Calculated properties

harmonic transition-state theory on rev-vdW-DF2 gives the reaction Nb(CH3)2* + H* → Nb(CH3)* + CH4* on Si-terminated NbSi2(10-12) (remark: this method missed its lab check on barriers; a bond is so stretched that an adsorbate may be little more than its pieces; the surface itself rearranges; the saddle is only one stage's, and another may be higher; the path may not begin at the reactant's pose; DFT didn't follow the whole path) a common logarithm of the rate constant of the forward reaction in s⁻¹ per site, at 200 °C and unit coverages of 4.2, a common logarithm of the rate constant of the forward reaction in s⁻¹ per site, at 300 °C and unit coverages of 5.8 and a common logarithm of the rate constant of the forward reaction in s⁻¹ per site, at 400 °C and unit coverages of 6.9.
harmonic transition-state theory on RPBE//rev-vdW-DF2 gives the reaction Mo(EtCp)2* → Mo(EtCp)* + (EtCp)* on Mo(110) a 200 °C forward rate constant, log10(k/s⁻¹) of 9.7, a 300 °C forward rate constant, log10(k/s⁻¹) of 10.3, a 400 °C forward rate constant, log10(k/s⁻¹) of 10.7 and a log10 of the reverse reaction rate per site in s⁻¹ at unit coverages and 300 °C of 11.3.
harmonic transition-state theory on r2SCAN+rVV10//rev-vdW-DF2 gives the dissociation step acacH(ad) → acac(ad) + H(ad) on the Ir(211) facet (Hacac: acetylacetone (enol), acac: acetylacetonate) (remark: the same calculation in rev-vdW-DF2 missed its lab check on barriers) a 200 °C forward rate constant, log10(k/s⁻¹) of 7.1, a 300 °C forward rate constant, log10(k/s⁻¹) of 8.2, a 400 °C forward rate constant, log10(k/s⁻¹) of 8.9, a log10 of the reverse reaction rate per site in s⁻¹ at unit coverages and 300 °C of 0.9 and a log10 of the reactive sticking probability at 300 °C of 0.0.
harmonic transition-state theory on RPBE//rev-vdW-DF2 gives CCHC_ads → CCC_ads + H_ads on aluminum-terminated Al3Ti(110) a 200 °C forward rate constant, log10(k/s⁻¹) of -1.4, a 300 °C forward rate constant, log10(k/s⁻¹) of 1.2, a 400 °C forward rate constant, log10(k/s⁻¹) of 3.0 and a log10 of the reverse reaction rate per site in s⁻¹ at unit coverages and 300 °C of 0.0.
harmonic transition-state theory on rev-vdW-DF2 predicts that scission of CHOH* into COH* and H* on Si-terminated MnP-type RhSi(011) (cell axes ordered b < a < c) (remark: this method missed its lab check on barriers) has a 200 °C forward rate constant, log10(k/s⁻¹) of -0.4, a 300 °C forward rate constant, log10(k/s⁻¹) of 2.0, a 400 °C forward rate constant, log10(k/s⁻¹) of 3.7 and a log10 of the reverse reaction rate per site in s⁻¹ at unit coverages and 300 °C of 7.9.
harmonic transition-state theory on optB88-vdW//rev-vdW-DF2 gives the splitting of surface-bound SiH2CH3 into surface-bound CH3 and SiH2 on the Si-terminated (210) face of TiSi (b shortest, a longest) (remark: the same calculation in rev-vdW-DF2 missed its lab check on barriers) a 200 °C forward rate constant, log10(k/s⁻¹) of 0.1, a 300 °C forward rate constant, log10(k/s⁻¹) of 2.4, a 400 °C forward rate constant, log10(k/s⁻¹) of 4.0 and a log10 of the reverse reaction rate per site in s⁻¹ at unit coverages and 300 °C of 8.1.
harmonic transition-state theory on r2SCAN+rVV10//rev-vdW-DF2 predicts that the surface reaction CFCO_ads → CF_ads + CO_ads over Rh(211) (remark: the same calculation in rev-vdW-DF2 missed its lab check on barriers; the slab's lower magnetic state isn't used) has a 200 °C forward rate constant, log10(k/s⁻¹) of 5.8, a 300 °C forward rate constant, log10(k/s⁻¹) of 7.2, a 400 °C forward rate constant, log10(k/s⁻¹) of 8.2 and a log10 of the reverse reaction rate per site in s⁻¹ at unit coverages and 300 °C of -2.5.
harmonic transition-state theory on rev-vdW-DF2 predicts that CHOH* → CH* + OH* on Al/Rh-terminated RhAl(110) (remark: this method missed its lab check on barriers) has a 200 °C forward rate constant, log10(k/s⁻¹) of 9.8, a 300 °C forward rate constant, log10(k/s⁻¹) of 10.3, a 400 °C forward rate constant, log10(k/s⁻¹) of 10.7 and a log10 of the reverse reaction rate per site in s⁻¹ at unit coverages and 300 °C of 5.2.
harmonic transition-state theory on RPBE//rev-vdW-DF2 gives CH2CHC* → CHCHC* + H* on Ni(111) a 200 °C forward rate constant, log10(k/s⁻¹) of 7.0, a 300 °C forward rate constant, log10(k/s⁻¹) of 8.1, a 400 °C forward rate constant, log10(k/s⁻¹) of 8.8 and a log10 of the reverse reaction rate per site in s⁻¹ at unit coverages and 300 °C of 8.3.
harmonic transition-state theory on optB88-vdW//rev-vdW-DF2 gives CH3C(O)N* → CH3CN* + O* on Cu(111) (remark: the same calculation in rev-vdW-DF2 missed its lab check on barriers) a 200 °C forward rate constant, log10(k/s⁻¹) of 2.1, a 300 °C forward rate constant, log10(k/s⁻¹) of 4.1, a 400 °C forward rate constant, log10(k/s⁻¹) of 5.4 and a log10 of the reverse reaction rate per site in s⁻¹ at unit coverages and 300 °C of 9.5.
harmonic transition-state theory on r2SCAN+rVV10//rev-vdW-DF2 gives bond cleavage in adsorbed SiH3 yielding SiH2* + H* on the Mo/Si termination of tetragonal MoSi2(110) (remark: the same calculation in rev-vdW-DF2 missed its lab check on barriers) a 200 °C forward rate constant, log10(k/s⁻¹) of 11.4, a 300 °C forward rate constant, log10(k/s⁻¹) of 11.8, a 400 °C forward rate constant, log10(k/s⁻¹) of 12.0 and a log10 of the reverse reaction rate per site in s⁻¹ at unit coverages and 300 °C of 7.9.
harmonic transition-state theory on rev-vdW-DF2 predicts that CH2C* → CHC* + H* on W(110) (remark: this method missed its lab check on barriers) has a 200 °C forward rate constant, log10(k/s⁻¹) of 11.2, a 300 °C forward rate constant, log10(k/s⁻¹) of 11.5, a 400 °C forward rate constant, log10(k/s⁻¹) of 11.7 and a log10 of the reverse reaction rate per site in s⁻¹ at unit coverages and 300 °C of 1.3.
harmonic transition-state theory on RPBE//rev-vdW-DF2 predicts that I scission step SiI2OC(CH3)(CHC(CH3)(O))* → SiIOC(CH3)(CHC(CH3)(O))* + I* on the Si termination of CoSi2(111) has a 200 °C forward rate constant, log10(k/s⁻¹) of 11.3, a 300 °C forward rate constant, log10(k/s⁻¹) of 11.5, a 400 °C forward rate constant, log10(k/s⁻¹) of 11.6 and a log10 of the reverse reaction rate per site in s⁻¹ at unit coverages and 300 °C of 9.0.
harmonic transition-state theory on rev-vdW-DF2 predicts that the reaction Al(CH3)Cl2* → Al(CH3)Cl* + Cl* on Al-terminated Al3Ta(110) (remark: this method missed its lab check on barriers) has a 200 °C forward rate constant, log10(k/s⁻¹) of 7.6, a 300 °C forward rate constant, log10(k/s⁻¹) of 8.6, a 400 °C forward rate constant, log10(k/s⁻¹) of 9.2, a log10 of the reverse reaction rate per site in s⁻¹ at unit coverages and 300 °C of 12.1 and a log10 of the reactive sticking probability at 300 °C of 0.0.
harmonic transition-state theory on r2SCAN+rVV10//rev-vdW-DF2 gives decomposition of adsorbed CH3C(CH2)NC to adsorbed CH3C(CH2)N and adsorbed atomic carbon on Ni/Si-terminated NiSi(111) (remark: the same calculation in rev-vdW-DF2 missed its lab check on barriers; the surface itself rearranges; the barrier may be far too high, as the path may not begin at the reactant's lowest pose) a 200 °C forward rate constant, log10(k/s⁻¹) of -1.8, a 300 °C forward rate constant, log10(k/s⁻¹) of 1.0, a 400 °C forward rate constant, log10(k/s⁻¹) of 3.0 and a log10 of the reverse reaction rate per site in s⁻¹ at unit coverages and 300 °C of -3.4.
harmonic transition-state theory on rev-vdW-DF2 gives the splitting of a C6 chain into CCCC and C2 (all adsorbed) on the (10-15) face of ruthenium (chain-C6: a chain of bare carbon atoms) (remark: this method missed its lab check on barriers) a 200 °C forward rate constant, log10(k/s⁻¹) of 4.2, a 300 °C forward rate constant, log10(k/s⁻¹) of 5.7, a 400 °C forward rate constant, log10(k/s⁻¹) of 6.9 and a log10 of the reverse reaction rate per site in s⁻¹ at unit coverages and 300 °C of -2.3.